surface reaction SiI* + H* → HI* + Si* on the Si-terminated NbSi<sub>2</sub>(10-12) surface
functional: r²SCAN+rVV10//rev-vdW-DF2
remark: not checked against measurements; a pose with a barely broken bond is lower
reaction energy for separately adsorbed reactants and products: 1.68 eV

amorphous SiOCN containing 11 atomic percent hydrogen (modeled as Si<sub>40</sub>O<sub>40</sub>N<sub>18</sub>C<sub>10</sub>H<sub>14</sub>), one NO molecule, at one cell's bottleneck, in a ring of 7 Si, 2 N and 5 O atoms, centred 1.8 Å from the nearest atom of the undisturbed glass, closest contact N to O 2.40 Å
functional: transition-state theory on r²SCAN+rVV10
remark: not checked against measurements; the glass is a bond-switching model; the search can miss sites where the gas takes an electron or reacts; may hold only below about 10^5 Pa; uncertain by an order of magnitude or more; a real film may be far more permeable
log10 of that cell's dilute-gas permeability in mol/(m s Pa) at 25 °C: -43.3

gaseous HfCl3(OEt)⁻, doublet, anion of: trichloro(ethoxo)hafnium
functional: ωB97X-D3(BJ)
maximum Hirshfeld net spin (α − β) at any one chlorine centre: 0.04
OEt Hirshfeld spin population: 0.04

freestanding polar orthorhombic (Pmn2_1) HfO<sub>2</sub> (110) slab with 5 cation layers, indexed on a 3.4 × 5.1 × 3.8 Å cell, with 2 H2O taken up on each face per 47 Å² cell
functional: r²SCAN+rVV10
remark: not checked against measurements; sensitive to the arrangement of H
layer-averaged bond length for cation layer 1 (layer 1 at the face with the higher vacuum level): 2.123 angstrom
layer-averaged bond length for cation layer 2 (layer 1 at the face with the higher vacuum level): 2.130 angstrom
layer-averaged bond length for cation layer 3 (layer 1 at the face with the higher vacuum level): 2.126 angstrom
layer-averaged bond length for cation layer 4 (layer 1 at the face with the higher vacuum level): 2.131 angstrom
layer-averaged bond length for cation layer 5 (layer 1 at the face with the higher vacuum level): 2.124 angstrom

a 4-layer stack of MoSi2N4 in AbBcBbA BcCaCcB CaAbAaC AbBcBbA stacking, sites lettered from the bottom, anions in capitals
functional: r²SCAN+rVV10
remark: not checked against measurements
interlayer binding energy E<sub>b</sub> per interface: 26.80 meV/Å^2
dipole potential step (upper vacuum relative to lower vacuum): 394.4 mV
vertical electric polarisation P_2D (upwards taken as positive): 3.492 pC/m

uncharged aqueous species [RuO<sub>4</sub>], tetrahedral, singlet
functional: ωB97M-V/SMD//B3LYP-D4 with no outer waters
Ru–oxo bond order (Wiberg): 1.34

OH-terminated amorphous SiO<sub>2</sub> (4.1 OH nm⁻²), WF6 adsorbed on a full inhibitor layer of acetic acid (bound by AcOH + OH* → C2H3O2* + H2O; 3.4 per nm²), less one molecule per cell,, 1.45 nm² cell
functional: rev-vdW-DF2//r²SCAN+rVV10
remark: not checked against measurements; one patch of a glass that a learned potential made; the slab has a lower form
molecular adsorption energy, E(surface + molecule) − E(surface) − E(molecule): -0.25 eV

amorphous In-Zn-O with In:Zn = 1:2, In atom (bonded to 5 O; 3.93 Å from the defect) at an O vacancy holding one H (charge +1; as H on metal; the missing O was bonded to 1 In and 3 Zn; nearest metals Zn at 1.6 Å, Zn at 2.3 Å, In at 2.3 Å, Zn at 2.9 Å and Zn at 3.6 Å)
functional: r2SCAN
remark: such values missed their lab check, which had only other elements; a learned potential made the glass; includes a lasting rearrangement of the glass
nuclear quadrupole interaction constant C_Q(¹¹⁵In): -151 MHz
quadrupolar asymmetry: 0.61